Compound; Symmetry; System; Method; Remark; Result
Hf3As4; I-43d, #220; -; r2SCAN meta-GGA; without LO-TO splitting; highest zone-center phonon frequency 211 cm⁻¹
Sr2Au3Ge; R-3m, #166; -; HSE06 hybrid DFT; -; lowest optical phonon at the zone centre (negative if imaginary) 31.62 cm⁻¹
Mg2SnS3O; Cm, #8; +1.8% shear strain between [001] and [010]; HSE06 hybrid DFT; without LO-TO splitting; highest zone-center phonon frequency 573 cm⁻¹
Al2BPAs2; P3m1; +0.5% biaxial strain in the (0001) plane; r2SCAN meta-GGA; -; "lattice constant a 3.777 Å; lattice constant c 9.363 Å; density 3.526 g/cm³; mean distance to the nearest neighbour 2.255 Å; shortest distance from Al to its first shell of neighbours 2.363 Å; longest distance from Al to its first shell of neighbours 2.428 Å"
Mg4RhAg; P4/mmm, #123; at 1.5 GPa; MS-B86bl; -; density of states within about 0.2 eV of the Fermi level 0.275 states/eV per atom
HfTiPdCu; P4mm, #99; -; r2SCAN meta-GGA; -; calculated band gap 0.00 eV
BaGeAs2O8; C2/m, #12; -2% biaxial strain in the (001) plane; r2SCAN meta-GGA; -; "lattice constant a 7.944 Å; lattice constant b 5.217 Å; lattice constant c 7.906 Å; density 4.966 g/cm³; shortest distance from Ge to its first shell of neighbours 1.834 Å; longest distance from Ge to its first shell of neighbours 1.890 Å"
silver indium sulfide; Pmn21, #31; -; PET-OMat-S (machine-learned potential); -; formation energy -0.38 eV per atom